Computed values

m-ZrO2 (010) slab in vacuum (P21/c, 6 cation layers), 27 Å² surface cell, 1 × (one O swapped for 2 F) on each of the top and bottom faces
functional: r2SCAN+rVV10
remark: not checked against measurements
surface stress f_xx (x along the 5.13 Å cell edge, tensile > 0): 0.82 N/m
diagonal component of the surface stress tensor perpendicular to the 5.13 Å lattice vector (tension taken as positive): 1.14 N/m
abs. shear surface stress (along the 5.13 Å cell axis): 1.55 N/m

Zr(NMe2)4 adsorbed on bare monoclinic HfO2(-111), coverage 0.76 per nm², intact
functional: r2SCAN+rVV10
shortest Zr(adsorbate)-O(surface) bond length: 2.18 angstrom
shortest N(adsorbate)-Hf(surface) bond length: 2.28 angstrom
largest change in Zr–N bond distance upon adsorption: 0.253 angstrom
largest change in C–N bond distance upon adsorption: 0.031 angstrom
largest change in C–H bond distance upon adsorption: 0.014 angstrom